Calculated properties

According to RPBE//rev-vdW-DF2, Al(N(CH3)2)Br adsorbed on Al-terminated γ-TiAl(110) (remark: the same calculation in rev-vdW-DF2 missed its lab check) has a ΔE_form, energy zero set by solid Al and HBr, CH₄, NH₃ and H₂ gases of -0.18 eV. At the RPBE//rev-vdW-DF2 level, adsorbed SiCl on Si-terminated CoSi₂(111) (remark: the same calculation in rev-vdW-DF2 missed its lab check) shows a formation energy referenced to gas-phase SiH₄, HCl and H₂ of -1.19 eV. At the optB88-vdW//rev-vdW-DF2 level, cyclo[CH2CH2CH2CH2CH] adsorbed on Si-terminated HfSi(210) (axes b < c < a) (remark: the same calculation in rev-vdW-DF2 missed its lab check) shows a formation energy relative to CH₄(g) and H₂(g) of 3.61 eV. According to r2SCAN, F on O's site in amorphous In-Zn oxide (In:Zn = 5:1) (at an O site originally bonded to Zn at 2.07 Å, In at 2.16 Å, In at 2.19 Å, In at 2.33 Å, Fermi level at the conduction band minimum, against ½F2 and ½O2) (remark: a learned potential made the glass; not checked against measurements; one site in one model; in a larger cell the conduction band may take its electrons; includes a lasting rearrangement of the glass) has an E^f (q = -1) of 0.81 eV. According to RPBE//rev-vdW-DF2, CH₃C(O)CHC(CH₂)O adsorbed on Rh(111) with an B precoverage of 23.5 nm⁻² (1.57 nm² of surface per periodic cell) (remark: the same calculation in rev-vdW-DF2 missed its lab check on clean surfaces; the surface itself rearranges; the layer has a lower arrangement that the search missed; the search may have missed a lower arrangement of the layer) has a formation energy referenced to gas-phase CH₄, H₂O and H₂ of 4.64 eV. At the RPBE//rev-vdW-DF2 level, cyclo-C(CHCH)CCHCHCH_ads at the Ir(211) surface (remark: the same calculation in rev-vdW-DF2 missed its lab check) shows a formation energy relative to CH₄(g) and H₂(g) of 8.77 eV. At the rev-vdW-DF2 level, Sc(CH3C(CH2)CH3)Cp2 adsorbed on Al/Sc-terminated Al3Sc(111) (remark: this method missed its lab check; some starts fell apart, so it may be short-lived) shows a formation energy E_f with respect to solid scandium and gaseous CH₄ and H₂ of 11.27 eV. At the r2SCAN level, O_i defect in amorphous In-Ga-Zn oxide, cation ratio In:Ga:Zn = 3:1:2 (at a site where it rests at charge 0 as a peroxide ion, with O bonded to In at 2.12 Å, In at 2.20 Å, and O bonded to Zn at 2.03 Å, In at 2.19 Å, In at 2.27 Å, Fermi level at the conduction band minimum, against ½O2) (remark: a learned potential made the glass; not checked against measurements, and a related check on crystals missed; a single hole may be bound too weakly; one site in one model) shows an E^f (q = -1) of 0.10 eV. At the rev-vdW-DF2 level, the SiH₃ adsorbate on Ru(0001) (remark: this method missed its lab check) shows a formation energy relative to SiH₄(g) and H₂(g) of -2.60 eV. At the HISS level, interstitial carbon near the 4H-SiC(11-20)/SiO₂ interface (0.8 Å into the amorphous SiO2 from interface 1, bonded to 1 C + 1 O at charge +2, bonded to 1 C + 1 O + 1 Si at charge 0, Fermi level at the VBM of 4H-SiC, against graphite) (remark: one site in one model; not checked against measurements) shows a defect formation energy E_f for q = +2 of -1.84 eV, a defect formation energy E_f for q = +1 of 0.42 eV and a defect formation energy E_f for q = 0 of 1.30 eV. According to r2SCAN, interstitial O in amorphous In-Ga-Zn oxide (In:Ga:Zn = 3:2:1) (at a site where it rests at charge 0 as a peroxide ion, with O bonded to Ga at 1.89 Å, Ga at 2.06 Å, and O bonded to Ga at 2.08 Å, In at 2.15 Å, In at 2.34 Å, Fermi level at the conduction band minimum, against ½O2) (remark: a learned potential made the glass; not checked against measurements, and a related check on crystals missed; a single hole may be bound too weakly; one site in one model) has an E^f (q = -1) of 0.26 eV. According to RPBE//rev-vdW-DF2, adsorbed TiBr₂ on Al-terminated Al₃Ti(110) (remark: the same calculation in rev-vdW-DF2 missed its lab check) has a formation energy E_f with respect to solid titanium and gaseous HBr and H₂ of -3.18 eV. At the DD-PBE0 level, F at an interstitial site in amorphous In-Zn oxide (In:Zn = 1:5 at. ratio) (fluoride site in the -1 state, F bound to 3 Zn (1.99, 2.01, 2.17 Å), E_F at the CB edge, vs. ½F₂) (remark: a learned potential made the glass; not checked against measurements; one site in one model; includes a lasting rearrangement of the glass) shows an E^f (q = -1) of -3.77 eV. According to DD-PBE0, a substitutional fluorine impurity (F_O) in amorphous In-Ga-Zn-O of composition In:Ga:Zn = 2:1:1 (O site, original bond lengths 1.87 Å (Ga), 2.10 Å (In), 2.25 Å (In), Fermi energy at the CBM, relative to ½F₂ and ½O₂) (remark: a learned potential made the glass; not checked against measurements; one site in one model) has an E^f (q = +1) of -0.82 eV and an E^f (q = -1) of 0.43 eV. At the rev-vdW-DF2 level, SiHOCH(CH₃)₂ adsorbed on C49 TiSi₂(021) with Si termination (a < c < b setting) (remark: this method missed its lab check; the surface itself rearranges) shows a ΔE_f [CH₄(g)/H₂O(g)/SiH₄(g)/H₂(g) reference] of 0.63 eV. According to HSE06 (relaxed in HSE06), an O vacancy holding one H in amorphous In-Ga-Zn oxide (In:Ga:Zn = 10:1:1) (mean over sites, Fermi level at the conduction band minimum, against ½O2 and ½H2) (remark: a learned potential made the glass; not checked against measurements; some of its traps are shallow in r2SCAN, and may ionise in a larger cell) has an E^f (q = -1) of 4.81 eV. According to DD-PBE0, an interstitial N2 molecule in amorphous Ga-Zn oxide (Ga:Zn = 1:1) (at a site beside a void where it rests at charge 0 as an N2 molecule, with N bonded to no metal, and N bonded to no metal, Fermi level at the conduction band minimum, against N2 gas) (remark: a learned potential made the glass; not checked against measurements; without dispersion; one site in one model) has an E^f (q = 0) of 1.38 eV. At the rev-vdW-DF2 level, O adatom on Mo(110) precovered with 1.7 (CH₃)₃CN per nm² (1.75 nm² of surface per periodic cell) (remark: this method missed its lab check on clean surfaces) shows a formation energy relative to H₂O(g) and H₂(g) of -1.90 eV. According to RPBE//rev-vdW-DF2, HCO/RhSi(011) (MnP-type, Si-terminated, axes b < a < c) (remark: the same calculation in rev-vdW-DF2 missed its lab check) has a formation energy referenced to gas-phase CH₄, H₂O and H₂ of 2.02 eV. At the DD-PBE0 level, a substitutional fluorine impurity (F_O) in amorphous In-Ga-Zn-O of composition In:Ga:Zn = 2:1:2 (O site originally coordinated by two Ga (1.78, 1.91 Å) and one In (2.15 Å), Fermi level at the CBM, referenced to ½F₂ and ½O₂) (remark: a learned potential made the glass; not checked against measurements; one site in one model) shows an E^f (q = +1) of -0.80 eV and an E^f (q = -1) of 0.88 eV. According to RPBE//rev-vdW-DF2, Ta(NH₂)(ads) on nitrogen-terminated ε-TaN(10-11) (remark: the same calculation in rev-vdW-DF2 missed its lab check) has a formation energy E_f with respect to solid tantalum and gaseous NH₃ and H₂ of 0.01 eV. At the r2SCAN level, Ga_Hf point defect close to the interface of amorphous HfO₂ on amorphous InGaZn₄O₇ (0.7 Å into the amorphous HfO2 from interface 1, at a site bonded to 5 O, Fermi level at the VBM of amorphous InGaZn4O7, against α-Ga and hcp Hf) (remark: one site in one model; not checked against measurements) shows a defect formation energy E_f for q = +1 of 5.99 eV, a defect formation energy E_f for q = 0 of 6.34 eV and a defect formation energy E_f for q = -1 of 6.64 eV. At the rev-vdW-DF2 level, COOH adsorbed on Si-terminated tetragonal MoSi2(112) (remark: this method missed its lab check) shows a formation energy referenced to gas-phase H₂O, CH₄ and H₂ of 1.45 eV. According to HSE06 (relaxed in HSE06), interstitial Cl in amorphous InGaZnO4 (at a site where it rests at charge -1 as a chloride ion, with Cl bonded to In at 2.47 Å, In at 2.68 Å, Zn at 2.70 Å, In at 2.82 Å, Fermi level at the conduction band minimum, against ½Cl2) (remark: a learned potential made the glass; not checked against measurements; one site in one model) has an E^f (q = -1) of -0.58 eV.